Simulation summary

DFT (r2SCAN) gives MnGa2PoO8 in Cmmm an E_hull of 119 meV/atom, a cohesive energy of the solid of 4.36 eV/atom, a calculated density of 6.90 g/cc and a formation energy per atom including spin-orbit coupling of -1.479 eV/atom.